First-principles data

PBEsol run on AuCu (Pm-3m), (110) surface, 10.8 Å film finished: work function = 5.01 eV
HISS+SOC run on ScAuZnAl, (110) film, about 9 Å thick, with Cd for the outermost Zn finished: work function = 4.15 eV
LDA run on Cu2 Pt3 W1 (P4/mmm), (101) facet, 5.4 Å film finished: work function = 5.43 eV
r2SCAN run on Al1 O1 Ti3 (Cmcm), (110) facet, 11.6 Å film finished: work function = 3.47 eV
BEEF-vdW run on Zr5C4N (Immm), (010) surface, 9.3 Å film finished: work function = 3.69 eV
vdW-DF3-opt2 run on Au2In2SnBi (R3m), (11-20) surface, 9.3 Å film finished: work function = 4.41 eV
rev-vdW-DF2 run on Ti2TaMn (P4/mmm), (110) surface, 16.8 Å film finished: work function = 4.63 eV
WC run on Bi1 Ga2 Sn2 (I4/mmm), (101) facet, 11.2 Å film finished: work function = 4.15 eV
BEEF-vdW run on Ti6Al2C (Fm-3m), (111) surface, 4.7 Å film finished: work function = 4.35 eV
mBEEF run on MgNi2Al (Fm-3m), (110) surface, 8.3 Å film finished: work function = 4.45 eV
optB88-vdW run on Ag2 Pt3 (I4/mmm), (001) facet, 10.1 Å film finished: work function = 4.69 eV
r2SCAN+SOC run on Pd1 Si3 Sr1 (I4mm), (100) facet, 6.4 Å film finished: work function = 3.82 eV
LDA run on Pd3Au4Cu (C2/m), (010) surface, 10.0 Å film finished: work function = 5.43 eV
LDA run on Al4 Ni1 (I4/mmm), (110) facet, 3.9 Å film finished: work function = 4.50 eV
LDA run on Mg3Ir2Ag, (110) film, about 11 Å thick (on the ordered crystal's own axes) finished: work function = 4.62 eV
PBEsol run on Sn1 Ti1 Zr1 (P4/nmm), (001) facet, 7.7 Å film finished: work function = 3.72 eV